Task: estimate the r²SCAN+rVV10 result for orthorhombic Y2CdSe4 (Cmc21, No. 36).
Answer: shear modulus 30 GPa and Young's modulus (Y) 79 GPa

Q: What does r²SCAN give for the (010) orthorhombic Ca2PtSi3 surface (Fmmm, No. 69)?
A: The surface energy γ is 1.2 J m-2.

Q: What does r²SCAN+U+rVV10 give for monoclinic NiW2O7 (P2/c, No. 13)?
A: The calculated E_gap is 2.9 eV.

Q: What does r²SCAN give for orthorhombic NbZnGaAl (Pmmm, No. 47)?
A: The shear modulus is 80 GPa and the Young's modulus (Y) is 200 GPa.